Q: What does r²SCAN on HSE06 geometries give for a pair made of substitutional Ge and a N interstitial defect in diamond cubic silicon (charge 0, spin 1/2, about Cs symmetry, nucleus: Si with 4 Si at 2.37 to 2.46 Å, 3.31 Å from the atom with the most spin) (remark: the isotropic part lacks core polarization)?
A: The A_iso(²⁹Si) is -87.1 MHz and the anisotropic HF interaction constant b for ²⁹Si (defined by A∥ = a + 2b) is 4.24 MHz.